compound  space group  theory  result
ytterbium manganese silicide (YbMn2Si2)  I4/mmm, no. 139  r2SCAN  elastic constant (C11) 152 GPa; elastic constant (C12) 24.1 GPa; elastic constant (C13) 46.3 GPa; elastic constant (C33) 186 GPa; elastic constant (C44) 65.9 GPa; elastic constant (C66) 57.1 GPa
rubidium manganese fluoride (RbMnF4)  P2_1/c, no. 14  r²SCAN+U  hole mass (along b) 2.8 m_e; hole mass (along c) 3.1 m_e
potassium indium selenide (K9InSe7)  P2_1/c, no. 14  r²SCAN+rVV10  field gradient Vzz (In) 2.63 ×10²¹ V/m²; field gradient's asymmetry (In) 0.32; quadrupole coupling size (In) 49.0 MHz; highest NQR line (In) 8.10 MHz
Rb3Mn2I2Cl5  I4/mmm  r²SCAN+U+rVV10 shifted to the HSE06 gap  refractive index at long wavelengths 1.80; electronic permittivity 3.25; refractive index at 589 nm 1.84; birefringence at long wavelengths 0.037; birefringence at 589 nm 0.044; Abbe number 31